Rb2Mg2PSb (space group P4mm, tetragonal) by GGA-PBEsol -> bulk modulus 24 GPa
Sc4Au4Cu3Ag intermetallic (space group I4mm, tetragonal) by PET-MAD-S 1.6 (machine-learned potential) -> bulk modulus 109 GPa
YNi2Ga2C (yttrium nickel gallium carbide) (space group P4/mmm, tetragonal) by HSE06 hybrid DFT -> bulk modulus 147 GPa
GaSeI (space group P21/m) by rVV10 -> bulk modulus 18 GPa
Ca2HfTaSb4 (calcium hafnium tantalum antimonide) (space group P2/m, monoclinic) by GGA-PBEsol -> bulk modulus 65 GPa
CuSiAsO (space group R3m, rhombohedral) by SevenNet-0 (machine-learned potential) -> bulk modulus 68 GPa
Cd2Hg2ZnSe5 (cadmium mercury zinc selenide) (space group Cm, monoclinic) by PET-MAD-S 1.6 (machine-learned potential) -> bulk modulus 50 GPa
MgHgZn2O4 (space group Pmm2) by GGA-PBEsol -> bulk modulus 123 GPa
Ti2NiPd (space group P4mm) by GGA-PBEsol -> bulk modulus 159 GPa
ZrV5N6 (zirconium vanadium nitride) (space group P-3m1, trigonal) by GGA-PBEsol -> bulk modulus 324 GPa
Cr2Ga intermetallic (space group I4/mmm, tetragonal) by HSE06 hybrid DFT -> bulk modulus 213 GPa
strontium monoxide (space group P63/mmc, hexagonal) by PET-OMAD-S (machine-learned potential) -> bulk modulus 87 GPa [experiment: SrO (rock salt, Fm-3m): bulk modulus 91.21 GPa (single crystal, 298 K, adiabatic, ultrasonic pulse)]
TiMo2Ru (space group Immm) by GGA-PBEsol -> bulk modulus 251 GPa
Sc2InGaO6 (scandium indium gallium oxide) (space group P-3m1, trigonal) by MACE-MPA-0 (machine-learned potential) -> bulk modulus 148 GPa
Li2BeS2 (lithium beryllium sulfide) (space group Ibam, orthorhombic) by PET-OMAD-S (machine-learned potential) -> bulk modulus 46 GPa
Be3RuTi4 intermetallic (space group Im-3m, cubic) by PET-OMAD-S (machine-learned potential) -> bulk modulus 144 GPa